{"compound": "FrTaTeO6", "space_group": "P312, trigonal", "method": "DFT (r2SCAN)", "distance to the next valence band [eV]": 0.35}